First-principles data

hexagonal germanium(IV) oxide, oxygen-vacancy-assisted migration of oxygen-site chlorine, path: the lowest for long-range travel along one line, charge +1
functional: DFT-PBEsol
remark: a rival form or path lies close; not checked against measurements
minimum eigenvalue of ΔPij = Pij(saddle) − ⟨Pij(ground state)⟩, averaged over orientations, P being the elastic dipole tensor (positive for expansion): -2.8 eV
ΔP2 (ΔP1 ≤ ΔP2 ≤ ΔP3), principal values of the saddle-point elastic dipole minus the orientation-averaged ground-state dipole, positive = expansive: -0.5 eV
highest principal value of the activation elastic dipole tensor (saddle point minus orientation-averaged ground state, positive for expansion): 2.0 eV

the reaction CCHCHCO* → CHCHC* + CO* on Ni(111)
functional: RPBE//rev-vdW-DF2
remark: not checked against measurements
reaction energy with each species adsorbed separately: -0.63 eV

amorphous HfO2 with 6.7 OH groups/nm², C atom (bonded to 3 H and N; one of 6 alike) of intact adsorbed HfCp(NMe2)3, 0.84 nm⁻² coverage
functional: r2SCAN ΔSCF on r2SCAN+rVV10 geometries
remark: its lab check passed, but had no case like this; one small patch, and a learned potential made the glass; at best metastable, as a reacted form is lower; a bond of the surface opens
binding energy Eb of the carbon 1s level with respect to the vacuum level of the surface without adsorbates (calibrated to one measured line): 290.18 eV

the reaction Ru(Me-amd)2(CO)2* → Ru(Me-amd)2(CO)* + CO* on Ru(10-15), Me-amd: N,N'-dimethylacetamidinate
functional: harmonic transition-state theory on RPBE//rev-vdW-DF2
remark: DFT didn't follow the whole path
log10 of the forward rate coefficient in s⁻¹ at 200 °C: 7.6
log10 of the forward rate coefficient in s⁻¹ at 300 °C: 8.5
log10 of the forward rate coefficient in s⁻¹ at 400 °C: 9.2
log10(k_rev/s⁻¹) at 300 °C, per site at unit coverages: -3.5
common logarithm of the reaction probability per molecule striking the surface from the gas at 300 °C: -0.4